Simulation summary

Ag2HgGeS4 (I-42m)
functional: GW (G₀W₀@r²SCAN)
calculated band gap E_g: 1.33 eV

O₁₂UY₆ (R3̄, No. 148)
functional: GW (G₀W₀@r²SCAN)
calculated band gap E_g: 4.04 eV